Computed values

P2S3O2 (space group C2/c) / r2SCAN+D3(BJ) / ΔEf: -0.28 eV per atom